When TaRu4Ga3 in I4/mmm is calculated with r²SCAN, the nearest neighbours (Ru–Ga) is 2.59 Å and the nearest neighbours (Ta–Ru) is 2.66 Å.

When tetragonal Au1 Fe2 V2 in P4/mbm is calculated with r²SCAN, the plasma frequency is 3.17 eV, the rms Fermi velocity is 2.78 ×10⁵ m/s, the resistivity times mean free path is 14.9 ×10⁻¹⁶ Ω m², the lowest plasma frequency is 2.55 eV, the highest plasma frequency is 4.13 eV and the resistivity times mean free path along best axis is 9.12 ×10⁻¹⁶ Ω m².

When cubic Ag3 Ca1 O12 Rh4 in Im3̄ is calculated with r²SCAN, the Curie temperature is 23 K, the mean field temperature is 34 K, the Curie Weiss temperature is 34 K and the magnon bandwidth is 180 meV.

When KCuCrF6 in Pnma is calculated with r2SCAN+U, the nearest neighbours (Cu–F) is 1.87 Å, the nearest neighbours (Cr–F) is 1.90 Å and the nearest neighbours (K–F) is 2.81 Å.